{"compound": "Ti3SBr7", "space_group": "#156", "method": "r2SCAN+U+rVV10", "effective hole mass parallel to the ab plane [m_0]": 5.5, "hole effective mass along c [m_0]": 6.0}